DFT results

r2SCAN gives the (11-20) surface of Al2W3N6 (P6322) a specific surface energy of 2.86 J/m^2.
r2SCAN+rVV10 gives a (2 2 -1) slab of mercury beryllium telluride (HgBe2Te3) (Cc) a specific surface energy of 0.54 J/m^2.